DFT results

AgBaSScSe₂ (No. 63) by DFT (r2SCAN) -> energy spacing of the two uppermost valence bands 0.10 eV
B₃Na₃O₉Sc₂ (No. 167) by DFT (r2SCAN) -> ab-plane hole mass 1.9 m0, hole effective mass along the c axis 4.2 m0
Ir₂MnZr₃ (No. 65) by DFT (r2SCAN) -> N(EF) 0.84 per eV per atom
C₁₅H₂₆Br₂N₂Zn (No. 1) by r²SCAN+rVV10 -> K/μ 2.16, longitudinal elastic wave velocity (vl) 3.26 km/s, shear wave velocity 1.75 km/s, vm 1.95 km/s, θD 281 K, minimum phonon thermal conductivity 0.88 W/(m K)
CoHgNpO₆ (No. 163) by r²SCAN+U -> formation energy per atom -1.72 eV/atom
B₁₂BaMg (No. 225) by DFT (r2SCAN) -> ⟨V_Bader⟩(Ba) 21.1 Å3, ⟨V_Bader⟩(Mg) 7.3 Å3, ⟨V_Bader⟩(B) 9.9 Å3
B₁₅CaK₇Lu₂O₃₀ (No. 155) by DFT (r2SCAN) -> K/μ 2.17, longitudinal elastic wave velocity (vl) 5.08 km/s, shear wave velocity 2.71 km/s, vm 3.03 km/s, θD 379 K, minimum phonon thermal conductivity 1.0 W/(m K)
KLiO (No. 64) by r²SCAN shifted to the HSE06 gap -> direct absorption edge (α = 1 μm⁻¹) 4.17 eV, theoretical excess of the optical onset over the energy gap 0.04 eV, direct absorption edge (α = 10 μm⁻¹) 5.35 eV, linear absorption coefficient (direct transitions, 589 nm) 0.00 per μm, photovoltaic efficiency limit of a 0.5 μm film from direct optical transitions 0.0 %
Ag₃O₄Ru (No. 91) by DFT (r2SCAN) -> number of 4d electrons per silver atom in filled states 9.8, occupied Ag 4d band center relative to the valence band maximum -2.64 eV, number of 4d electrons per ruthenium atom in filled states 5.6, occupied Ru 4d band center relative to the valence band maximum -4.12 eV, number of 2p electrons per oxygen atom in filled states 4.9, occupied O 2p band center relative to the valence band maximum -3.63 eV
KZnBr₃·2H₂O (No. 14) by DFT (r2SCAN) -> formation energy per atom -1.24 eV/atom
Ba₄CeO₁₂Pu₃ (No. 229) by DFT (r2SCAN) -> formation energy per atom -3.32 eV/atom
Ir₂RuV (No. 40) by DFT (r2SCAN) -> C11 631 GPa, C12 197 GPa, C13 207 GPa, C22 599 GPa, C23 194 GPa, C33 574 GPa